First-principles data

BaCa₂Zn₂MgCd in #160 | PET-OMAD-S (machine-learned potential) | V/N 29.7 Å³ per atom
LuPdAl in Pnma | HISS | V/N 19.0 Å³ per atom
FeIr₃ in #221 | r2SCAN | V/N 13.9 Å³ per atom
Y₄Pb₅Ge in #12 | PBEsol | V/N 27.3 Å³ per atom
TaW₅Nb in #42 | HSE06 | V/N 16.3 Å³ per atom
Sr2W3O8 in C2/m, -1.2% biaxial strain in the (010) plane | PBEsol | V/N 13.0 Å³ per atom
AgNi₈In₃ in #160, at 10 GPa | PBEsol | V/N 12.5 Å³ per atom
ordered Cs₀.₇₅Rb₀.₂₅GaH in #6 | SevenNet-0 (machine-learned potential) | V/N 37.3 Å³ per atom